First-principles data

| Crystal | System | Functional | Remark | Result |
|---|---|---|---|---|
| initially clean rutile GeO<sub>2</sub>(110) with 3.7 adsorbed HBr molecules per nm² | 1.07 nm² cell | r2SCAN+rVV10 | sensitive to the slab's thickness | mean Bader charge (added H bonded to 1 O) 0.62 e; mean H-O bond length (added H bonded to 1 O) 0.990 Å |
| amorphous Al<sub>2</sub>O<sub>3</sub> with 2.7 oxygen atoms per nm² of its clean surface exchanged for bromine at 2 Br per O | 1.11 nm² cell | r2SCAN+rVV10 | a rebuilt layer, which a real surface needn't reach; one patch of a glass that a learned potential made | mean Bader charge (added Br bonded to 1 Al) -0.79 e; mean Br-Al bond length (added Br bonded to 1 Al) 2.276 Å |
| GaN(10-10) with one OH on each top Ga and one H on each top N, after adsorption of 6.1 HF per nm² | 0.99 nm² cell | r2SCAN+rVV10 | a rebuilt layer, which a real surface needn't reach | mean Bader charge (added H bonded to 1 O) 0.60 e; mean H-O bond length (added H bonded to 1 O) 0.969 Å |